monoclinic C$_{20}$H$_8$N$_2$S$_4$ [No. 4] (at 3 GPa) was studied in r2SCAN+D3(BJ), where its conduction-band effective mass equals 6.19 m₀.

Within PBEsol+DMFT, trigonal MoTaSnS$_6$ [No. 156] is found to have a maximum dynamically screened moment of a d shell in the paramagnetic state of 0.255 Bohr magnetons, a largest instantaneous d-electron local moment of 1.856 Bohr magnetons and a quasiparticle mass renormalisation of 1.084.

Within DSH, rhombohedral SnZnCl$_6$ [No. 148] is found to have a computed lowest direct bandgap of 4.127 eV.

Within DFT-r2SCAN, SrAgAl [P-62m] is found to have a V/N of 25 Å3/atom.

trigonal Sn$_2$PbSe$_3$ [No. 164] was studied in DFT-HSE06, where its V/N equals 28 Å3/atom.

Fe5Pt4Mn [P4/mmm] was studied in DFT-r2SCAN, where its c$_{13}$ equals 145.6 GPa, its c$_{33}$ equals 237.2 GPa, its c$_{44}$ equals 108.6 GPa, its maximum site-projected spin moment equals 3.595 Bohr magnetons, its Poisson's ratio (Voigt–Reuss–Hill average) equals 0.307 and its longitudinal sound speed in the polycrystalline material equals 4.725 km s⁻¹.

Within DFT-r2SCAN, monoclinic RhIrSi$_2$ [No. 11] (+0.5% biaxial strain in the (010) plane) is found to have a V/N of 14 Å3/atom.

Within SCAN+rVV10, MoWGe4 [F222] is found to have a DOS near E$_F$ (about ±0.2 eV) of 0.412 states/eV per atom.

CO2 [Pa-3] was studied in r2SCAN+rVV10, where its conduction-band effective mass equals 0.71 m₀.

trigonal Zn$_5$MgSe$_2$Te$_4$ [No. 156] was studied in rev-vdW-DF2, where its conduction-band effective mass equals 0.10 m₀.

Within SevenNet-l3i5+D3(BJ) (machine-learned potential), cubic SnTiO3 [Pm-3m] (started as Pm-3m) is found to have a ΔH$_f$ of -2.3 eV/atom.

triclinic Sr$_4$As$_2$ClBr [No. 1] was studied in MACE-MPA-0 (machine-learned potential), where its ΔH$_f$ equals -1.7 eV/atom.

HfH4 [C2/c] (at 2 GPa) was studied in WC, where its DOS near E$_F$ (about ±0.2 eV) equals 0.060 states/eV per atom.

Within SCAN+rVV10, D03-ordered AlFe$_3$ (-2% biaxial strain in the (111) plane) is found to have a DOS near E$_F$ (about ±0.2 eV) of 0.933 states/eV per atom, a mean Fermi velocity ⟨v$_F$⟩ of 2.926 10⁵ m/s, a spin polarization around the Fermi energy of -60.83 % and a maximum site-projected spin moment of 2.458 Bohr magnetons. Experimentally, unstrained AlFe3 (Fm-3m) has an ordered moment of 2.2 μB (for Fe, Fe site with eight Fe neighbours).

Within DFT (LDA), VCoFe [P4/nmm] is found to have a ΔH$_f$ of -0.1 eV/atom.

rhombohedral Ni$_5$PtCo [No. 160] was studied in DFT-PBEsol, where its magnetic moment equals 0.7 μB/atom.